r2SCAN+rVV10 run on ordered YbSe₀.₅S₀.₅ (P4/mmm) (remark: doubtful: it includes the strain energy of another functional's geometry) finished: E_mix (ref. YbSe and YbS, both Fm3̄m) = 19.09 meV per atom